Simulation summary

Calculations on TiRuGe2O8 (Imm2) with GGA-PBE yield an energy relative to the composition-weighted average of TiRu3O8 and TiGe3O8 in their Immm forms of 19.72 meV atom⁻¹.